DFT results

[ωB97M-V/SMD//B3LYP-D4 with no outer waters] monoanion [Sn(C6H5O7)(H2O)]⁻ in water solution, distorted seesaw, singlet, ligand bound by 1 alcohol O and 2 carboxyl O, protonated at carboxyl O; ligand, in any protonation state: citrate: Wiberg bond order from Sn to the ligand's alcohol O = 0.50, minimum Wiberg bond order between Sn and a carboxyl O of the ligand = 0.37, highest WBI among the bonds from Sn to the ligand's carboxyl O atoms = 0.41, Sn–OH₂ bond order (Wiberg) = 0.14